{"compound": "cubic DyAs", "space_group": "Fm-3m, #225", "method": "PBEsol, Reuss's bound at 300 K", "Reuss bulk modulus at 300 K by PBEsol [GPa]": 82}
{"compound": "cubic V14OsSb", "space_group": "Pm-3m, #221", "method": "PBEsol, Reuss's bound at 300 K", "Reuss bulk modulus at 300 K by PBEsol [GPa]": 202.4}
{"compound": "tetragonal LaIr2Ge2", "space_group": "P4/nmm, #129", "method": "PBEsol, Reuss's bound at 300 K", "Reuss bulk modulus at 300 K by PBEsol [GPa]": 160}
{"compound": "Gd3B2N4", "space_group": "Immm", "method": "PBEsol, Reuss's bound at 300 K", "Reuss bulk modulus at 300 K by PBEsol [GPa]": 155.5}
{"compound": "Tl2PbSb", "space_group": "P4/nmm", "method": "PBEsol, Reuss's bound at 300 K", "Reuss bulk modulus at 300 K by PBEsol [GPa]": 34.1}
{"compound": "SmZn", "space_group": "Pm-3m", "method": "PBEsol, Reuss's bound at 300 K", "Reuss bulk modulus at 300 K by PBEsol [GPa]": 59}
{"compound": "TbNiPdP2", "space_group": "I-4m2", "method": "PBEsol, Reuss's bound at 300 K", "Reuss bulk modulus at 300 K by PBEsol [GPa]": 146.6}
{"compound": "cubic ZnAl3Sb4", "space_group": "P-43m, #215", "method": "PBEsol, Reuss's bound at 300 K", "Reuss bulk modulus at 300 K by PBEsol [GPa]": 51}
{"compound": "hexagonal AlB2", "space_group": "P6/mmm, #191", "method": "PBEsol, Reuss's bound at 300 K", "Reuss bulk modulus at 300 K by PBEsol [GPa]": 174, "experiment": "bulk modulus 170 GPa"}
{"compound": "Ag2Al", "space_group": "Pnma", "method": "PBEsol, Reuss's bound at 300 K", "Reuss bulk modulus at 300 K by PBEsol [GPa]": 105.4}
{"compound": "Ta2MoB2", "space_group": "P4/mbm", "method": "PBEsol, Reuss's bound at 300 K", "Reuss bulk modulus at 300 K by PBEsol [GPa]": 290}
{"compound": "tetragonal Li4PdCd3", "space_group": "I4/mmm, #139", "method": "PBEsol, Reuss's bound at 300 K", "Reuss bulk modulus at 300 K by PBEsol [GPa]": 38.5}